| formula | case | functional | N–Hf–N angle [degrees] |
|---|---|---|---|
| gaseous Hf(MeCp)(NMe2)2⁺ | singlet, cation of: bis(dimethylamido)(methylcyclopentadienyl)hafnium | ωB97X-D3(BJ) | 111 |